First-principles data

We ran DFT-PBEsol on ZnSe (zinc selenide) (uniaxially strained by +1.5% along [110]) and found that its ΔE vs. the undeformed cell is 1.211 meV per atom and its longitudinal stress in uniaxial tension (+) or compression (−) is 1.153 GPa.

We ran SCAN+rVV10 on rock salt cadmium sulfide (space group Fm-3m) (under biaxial strain of +1% in the (001) plane) and found that its ΔE vs. the undeformed cell is 1.390 meV per atom and its mean in-plane stress (negative in compression) is 1.611 GPa.

When Sn2Pb2S3Se (space group R-3m) (uniaxially strained by -3% along [0001]) is calculated with DFT-r2SCAN, the ΔE vs. the undeformed cell is 3.950 meV per atom and the longitudinal stress in uniaxial tension (+) or compression (−) is -1.560 GPa.

When TiTaNi2Al4 (space group Pmm2) (-3% uniaxial strain along [001]) is calculated with PET-OMat-S (machine-learned potential), the ΔE vs. the undeformed cell is 6.064 meV per atom and the longitudinal stress in uniaxial tension (+) or compression (−) is -4.337 GPa.

When ThTeF2 (space group Pmmn) (uniaxially strained by -2.4% along [001]) is calculated with OFR2, the ΔE vs. the undeformed cell is 2.913 meV per atom and the longitudinal stress in uniaxial tension (+) or compression (−) is -1.968 GPa.

When Cd3Mg2S4Se (space group Imm2) (+1.5% biaxial (001) strain at constant perpendicular cell length) is calculated with DFT-r2SCAN, the ΔE vs. the undeformed cell is 4.239 meV per atom and the mean in-plane stress (negative in compression) is 1.753 GPa.

We ran MACE-MPA-0+D3(BJ) (machine-learned potential) on InSiTe3 (space group P-31m) (under biaxial strain of +2.4% in the (0001) plane) and found that its ΔE vs. the undeformed cell is 9.686 meV per atom and its mean in-plane stress (negative in compression) is 2.016 GPa.

We ran PET-OMat-S (machine-learned potential) on SrAl2O4 (space group C2) (-0.75% biaxial strain in the (010) plane) and found that its ΔE vs. the undeformed cell is 0.765 meV per atom and its mean in-plane stress (negative in compression) is -1.148 GPa.

We ran DFT-PBEsol on Na2KP (space group Pmmn) (under biaxial strain of +0.75% in the (001) plane) and found that its ΔE vs. the undeformed cell is 0.306 meV per atom and its mean in-plane stress (negative in compression) is 0.237 GPa.

We ran r2SCAN+rVV10 on PbBr3 (space group C2/m) (shear strain of +1.12% between the [100] and [010] directions) and found that its ΔE vs. the undeformed cell is 0.161 meV per atom and its shear stress component is 0.140 GPa.

We ran PET-MAD-S 1.6 (machine-learned potential) on PtCaN (space group P42/mmc) (under biaxial strain of +1.5% in the (110) plane) and found that its ΔE vs. the undeformed cell is 2.359 meV per atom and its mean in-plane stress (negative in compression) is 1.406 GPa.

We ran DFT (LDA) on Nb2SrBa3O9 (space group P-3m1) (under biaxial strain of +1.2% in the (0001) plane) and found that its ΔE vs. the undeformed cell is 2.415 meV per atom and its mean in-plane stress (negative in compression) is 2.123 GPa.

We ran DFT-PBEsol on thortveitite-type scandium pyrogermanate (under biaxial strain of +0.75% in the (100) plane) and found that its ΔE vs. the undeformed cell is 0.764 meV per atom and its mean in-plane stress (negative in compression) is 1.311 GPa.

We ran DFT-PBEsol on chalcopyrite magnesium silicon phosphide (uniaxially strained by +1% along [110]) and found that its ΔE vs. the undeformed cell is 0.440 meV per atom and its longitudinal stress in uniaxial tension (+) or compression (−) is 0.677 GPa.

We ran rev-vdW-DF2 on h-boron nitride (uniaxially strained by +1.2% along [1-100]) and found that its ΔE vs. the undeformed cell is 3.255 meV per atom and its longitudinal stress in uniaxial tension (+) or compression (−) is 9.835 GPa.

We ran DFT-PBEsol on Hg2Cd4STe5 (space group P3m1) (under biaxial strain of +1% in the (0001) plane) and found that its ΔE vs. the undeformed cell is 1.492 meV per atom and its mean in-plane stress (negative in compression) is 0.726 GPa.